- P-doped silica glass (PSG, atomic P/Si = 1/8, Si32P4O74 supercell), reaction P-O + H2S → P-SH + H-O of one molecule with one P-O bond, single typical site, bond length 1.58 Å, target P coordination: 4 O, leaving O coordination: 2 P, bond angle at O: 132°, molecule alongside but not yet reacted: r²SCAN+rVV10 (remark: the glass is a bond-switching model) P(attacked)–O(leaving) distance 1.57 angstrom, distance between the attacked P and the S of the molecule 4.21 angstrom, distance between the S of the molecule and the transferred H 1.33 angstrom, r(leaving O···transferred H) 4.25 angstrom